Computed values

r2SCAN+U run on orthorhombic TiVO₄ in C222₁, no. 20 finished: effective density of states for holes at T = 300 K = 2.4e+19 cm^-3, spacing between the uppermost valence band and the next one of like spin = 0.07 eV, energy separation between the spin-up and spin-down valence-band maxima = 1.51 eV
DFT (r2SCAN) run on CeCuS2 in P21/c finished: effective density of states for holes at T = 300 K = 2.7e+20 cm^-3, spacing between the uppermost valence band and the next one of like spin = 0.00 eV, energy separation between the spin-up and spin-down valence-band maxima = 0.79 eV
DFT (r2SCAN) run on K2Cu(SeO4)2 in P-1 finished: effective density of states for holes at T = 300 K = 6.2e+20 cm^-3, spacing between the uppermost valence band and the next one of like spin = 0.73 eV, energy separation between the spin-up and spin-down valence-band maxima = 0.58 eV
DFT (r2SCAN) run on monoclinic GdVO₂(SeO₃)₂ in P2₁/m, no. 11 finished: effective density of states for holes at T = 300 K = 4.6e+19 cm^-3, spacing between the uppermost valence band and the next one of like spin = 0.08 eV, energy separation between the spin-up and spin-down valence-band maxima = 0.01 eV
DFT (r2SCAN) run on triclinic GdSc₃(BO₃)₄ in P-1, no. 2 finished: effective density of states for holes at T = 300 K = 9.7e+19 cm^-3, spacing between the uppermost valence band and the next one of like spin = 0.00 eV, energy separation between the spin-up and spin-down valence-band maxima = 0.10 eV
DFT (r2SCAN) run on tetragonal K₃NiO₂ in P4₂/mnm, no. 136 finished: effective density of states for holes at T = 300 K = 2.5e+21 cm^-3, spacing between the uppermost valence band and the next one of like spin = 0.00 eV, energy separation between the spin-up and spin-down valence-band maxima = 0.50 eV
r2SCAN+U run on monoclinic CaVSi₂O₇ in C2, no. 5 finished: effective density of states for holes at T = 300 K = 4e+20 cm^-3, spacing between the uppermost valence band and the next one of like spin = 1.05 eV, energy separation between the spin-up and spin-down valence-band maxima = 1.02 eV
r2SCAN+U run on monoclinic Li₃MnTaO₆ in C2, no. 5 finished: effective density of states for holes at T = 300 K = 1.5e+20 cm^-3, spacing between the uppermost valence band and the next one of like spin = 0.15 eV, energy separation between the spin-up and spin-down valence-band maxima = 0.31 eV
r2SCAN+U run on triclinic Er₂Co(SO₄)₂(TeO₃)₂ in P-1, no. 2 finished: effective density of states for holes at T = 300 K = 6e+20 cm^-3, spacing between the uppermost valence band and the next one of like spin = 0.08 eV, energy separation between the spin-up and spin-down valence-band maxima = 0.03 eV
r2SCAN+rVV10 run on rhombohedral CeAgTeS in R-3m, no. 166 finished: effective density of states for holes at T = 300 K = 1.3e+20 cm^-3, spacing between the uppermost valence band and the next one of like spin = 0.24 eV, energy separation between the spin-up and spin-down valence-band maxima = 0.93 eV
r2SCAN+U run on trigonal K₃LiCr₂Cl₉ in P-3m1, no. 164 finished: effective density of states for holes at T = 300 K = 1.5e+20 cm^-3, spacing between the uppermost valence band and the next one of like spin = 1.47 eV, energy separation between the spin-up and spin-down valence-band maxima = 1.84 eV
DFT (r2SCAN) run on trigonal Mn₃Si₂Se₆ in P-31c, no. 163 finished: effective density of states for holes at T = 300 K = 7.1e+19 cm^-3, spacing between the uppermost valence band and the next one of like spin = 0.00 eV, energy separation between the spin-up and spin-down valence-band maxima = 0.25 eV
r2SCAN+U run on monoclinic NaCeScCl₆ in C2/c, no. 15 finished: effective density of states for holes at T = 300 K = 3.2e+20 cm^-3, spacing between the uppermost valence band and the next one of like spin = 0.00 eV
r2SCAN+U run on CsWH2F8 in P-1 finished: effective density of states for holes at T = 300 K = 5.8e+20 cm^-3
r2SCAN+U run on monoclinic NiV₃(PO₄)₄ in Pm, no. 6 finished: effective density of states for holes at T = 300 K = 1.8e+20 cm^-3, spacing between the uppermost valence band and the next one of like spin = 0.13 eV, energy separation between the spin-up and spin-down valence-band maxima = 1.62 eV
r2SCAN+U run on triclinic CoTa₃(PO₄)₆ in P1, no. 1 finished: effective density of states for holes at T = 300 K = 1.4e+21 cm^-3, spacing between the uppermost valence band and the next one of like spin = 0.00 eV, energy separation between the spin-up and spin-down valence-band maxima = 0.01 eV